First-principles data

HfTiAsSb (P3m1) (P3m1 order with 12% unlike pairs) was studied in PBEsol, where its density of electronic states g(E) within roughly 0.4 eV on either side of the Fermi level equals 0.554 states/eV per atom and its ΔE relative to the P63mc configuration equals -64.83 meV atom⁻¹.